DFT results

formula; symmetry; theory; remark; formation energy [eV/atom]
cubic CaCd; #227; DFT (LDA); -; -0.35
monoclinic Al5GaPBi2Sb3; #8; SevenNet-0 (machine-learned potential); -; -0.13
hexagonal FeNi3Si2; #187; RPA@PBEsol; doubtful: it includes the strain energy of another functional's geometry; -0.29
trigonal BaTiAs2O8; #147; DFT-PBEsol; -; -2.08